First-principles data

- Mo(110)-(2×1)-O (θ = 1/2, 3-fold hollow sites), surface Mo atom (bonded to 2 O and 10 Mo, and to N of the adsorbate; 0.9 Å below the adsorbate-free surface's top heavy atom) beside reacted Hf(NEt2)4 (split into C12H30HfN3 (on O) and C4H10N (on Mo)), adsorbed at an areal density of 0.55/nm²: RPBE ΔSCF on r²SCAN+rVV10 geometries (remark: its lab check passed, but had no case like this; other products may be lower) Mo 3d5/2 BE (vs. EF, one-point calibration to experiment) 228.27 eV, Mo 3d5/2 chemical shift referenced to the substrate's own Mo 3d5/2 line 0.38 eV